[r²SCAN ΔSCF on r²SCAN+rVV10 geometries] bare, distorted (100) surface of cubic TaN, surface Ta atom (bonded to 5 N, and to Cl of the adsorbate; 0.6 Å below the adsorbate-free surface's top heavy atom) beside reacted ClF3 (split into Cl (on Ta) and 3 × F (on Ta)), 0.65 nm⁻² coverage (remark: its lab check passed, but had no case like this; the thin slab distorts; the surface is metastable, as it has a lower form; the slab is probably too thin, so it may be 0.4 eV off; other products may be lower): Ta 4f7/2 core-level shift with respect to the substrate line = 0.17 eV, Ta 4f7/2 BE shift from the substrate line (initial-state part only) = 0.13 eV, final-state contribution to the Ta 4f7/2 core-level shift relative to the substrate peak = 0.04 eV